With r²SCAN, we obtain for HoNiAl$_{4}$ (Cmcm) a ΔH$_{f}$ of -0.6 eV atom⁻¹. Calculations on Tc$_{5}$Co (Cmmm) with r²SCAN yield a ΔH$_{f}$ of 0.1 eV atom⁻¹.